Crystal & System & Method & Remark & Result \\
\hline
pristine Mo(110) & reaction TaCl5 → TaCl2* + Cl* + Cl* + Cl* (in which further bonds part too), 1.12 nm² cell, gas at 10 Pa & transition-state theory on rev-vdW-DF2//r2SCAN+rVV10 & this method missed its lab check on sticking probabilities; a higher saddle may lie on the way; an upper limit; no saddle was found; other bonds change too & log10 of net reaction events per site per second at 150 °C, disregarding competing reactions 4.1; log10 of net reaction events per site per second at 250 °C, disregarding competing reactions 4.1; log10 of net reaction events per site per second at 350 °C, disregarding competing reactions 4.0; log10 of net reaction events per site per second at 450 °C, disregarding competing reactions 4.0 \\
Ru(0001) with adsorbed CH2C(C)C(C)CHO & - & optB88-vdW//rev-vdW-DF2 & the same calculation in rev-vdW-DF2 missed its lab check & formation energy taking CH4(g), H2O(g) and H2(g) as reference states 6.38 eV \\
bare Au(111) surface & surface Au atom (bonded to 12 Au; 2.4 Å below the surface's top heavy atom; one of 16 alike) & RPBE ΔSCF on r2SCAN+rVV10 geometries & the real surface's full reconstruction is left out & Au 4f7/2 core-level binding energy (CLBE, Fermi-level reference, aligned to one measured peak) 83.85 eV; Au 4f7/2 chemical shift referenced to the substrate's own Au 4f7/2 line -0.09 eV \\
uncovered (111) face of CoSi2 with a terminal silicon–cobalt–silicon trilayer & Br atom (bonded to Si and Co of the surface; one of 2 alike) of reacted Br2 (split into 2 × Br (on Co and Si)), coverage 0.91 per nm² & r2SCAN ΔSCF on r2SCAN+rVV10 geometries & its lab check passed, but had no case like this; other products may be lower & Br 3d5/2 core-level binding energy (CLBE, Fermi-level reference, aligned to one measured peak) 68.94 eV \\
the aqueous oxidation of the Ge-Ge bond of GeH(GeH3)2-GeH3 (a cluster model of germanium) by H2O2 & 3 further explicit waters, etchant at 1 mol/L, one-step oxidation & r2SCAN-D4/SMD//B3LYP-D4 & this method missed its lab check; the change with temperature is unreliable; B3LYP-D4 and ωB97M-V disagree, so the saddle may be misplaced; ωB97M-V's barriers for Ge and SiGe are far above those from measured etch rates & log10 of the Eyring rate constant per bond (s⁻¹) at 80 °C and 1 M etchant -4.7 \\
amorphous InGaZnO4 (cooled at 3 K/ps) & O atom (bonded to 1 In, 1 Ga and 1 Zn; to 1 In and 1 Ga without the defect; 2.62 Å from the defect) at an O vacancy holding two H (charge 0; as two H on metals; the missing O was bonded to 2 In, 1 Ga and 1 Zn; nearest metals Ga at 1.7 Å, Zn at 2.0 Å, In at 2.2 Å, In at 2.6 Å and Zn at 3.3 Å) & r2SCAN & not checked against measurements; a learned potential made the glass; with the core hole its sign may differ & initial-state O 1s core-level shift (CLS) from the mean O binding energy in the defect-free film -0.66 eV; initial-state O 1s core-level shift (CLS) from the same atom's binding energy in the pristine structure -0.01 eV \\
polar orthorhombic (Pca21) ZrO2 with Ga on 3.12% of the cation sites and F on 1.56% of the anion sites & stress-free, one quasi-random Zr31GaO63F cell, uniform polarization reversal with the polar and spacer layers swapping roles & r2SCAN & not checked against measurements; another path to the same state is lower & ferroelectric switching barrier 73.5 meV per formula unit \\
beta-gallium oxide & Ga-site Cu, charge -1, spin 1/2, on the Ga site with 6 O at a mean 2.00 Å, about C1 symmetry, nucleus: O with 2 Ga at 1.80 to 1.89 Å and 1 Cu at 2.05 Å, 2.05 Å from the atom with the most spin & DD-PBE0 on HSE06 geometries & - & ¹⁷O isotropic hyperfine coupling constant -17.7 MHz; ¹⁷O anisotropic hfi parameter (A∥ − a)/2 -5.93 MHz; net spin within the atom's Voronoi cell 0.028 electrons \\